Simulation summary

According to MS-B86bl, ZrNbSi2As2 [P4mm] has a density of electronic states g(E) within roughly 0.4 eV on either side of the Fermi level of 0.273 states/eV per atom.